DFT results

| compound | space group | functional | RPBE-calculated carbon adsorption energy ΔE_C* [eV] |
|---|---|---|---|
| DyRhSn (11-21) surface | No. 189 | RPBE | 2.59 |